Calculated properties

r2SCAN+U run on Zn2FeV3O11 (space group P-1) finished: total magnetic moment per atom = 0.00 μB/atom
DFT-r2SCAN run on Zr₂AuIn₂ (space group Pmm2, no. 25) finished: total magnetic moment per atom = 0.00 μB/atom
DFT-r2SCAN run on Cu₃MoO₃ (space group P4mm, no. 99) finished: total magnetic moment per atom = 0.00 μB/atom
DFT-r2SCAN run on Cd₂OTe (space group I-42d, no. 122) finished: total magnetic moment per atom = 0.00 μB/atom
DFT-r2SCAN run on Ta₃Fe₂Si (space group C2/m, no. 12) (remark: the magnetic order is undecided) finished: total magnetic moment per atom = 0.06 μB/atom
DFT-r2SCAN run on Mo₃Cr (space group P4/nmm, no. 129) finished: total magnetic moment per atom = 0.00 μB/atom
DFT-r2SCAN run on Ta₃N₄ (space group P2₁/m, no. 11) finished: total magnetic moment per atom = 0.00 μB/atom
r2SCANh run on Zn₂HfSnW₂O₁₂ (space group Pnc2, no. 30) finished: total magnetic moment per atom = 0.00 μB/atom
r2SCAN+rVV10 run on Sc₃BSe₆ (space group P1, no. 1) finished: total magnetic moment per atom = 0.00 μB/atom
r2SCAN+rVV10 run on Li5AsO (space group C2/c) finished: total magnetic moment per atom = 0.00 μB/atom
r2SCAN+U run on Na3Cu3O4 (space group P-1) finished: total magnetic moment per atom = 0.00 μB/atom
r2SCAN+rVV10 run on Y₈C₃N (space group R-3m, no. 166) finished: total magnetic moment per atom = 0.11 μB/atom